Calculated properties

| formula | case | method | remark | ν̃_harm [cm^-1] |
|---|---|---|---|---|
| hydroxylated α-cristobalite SiO2(101) (single silanols, 4.9 OH/nm²) | band of the Si-O stretch of O bonded to Si and Sn (mixed with the Sn-O stretch of O bonded to Si and Sn; one mode per cell) at the reacting site after the step Sn-O-H* + HfCl4 → Sn-O-HfCl3* + HCl (earlier: SnCl4 binds at O-H and loses Cl as HCl, then H2O replaces the grafted group's Cl with OH, releasing HCl (three times)), A_cell = 1.6 nm² | PBEsol | such values missed their lab check in r2SCAN+rVV10; the product may have lower forms | 1004 |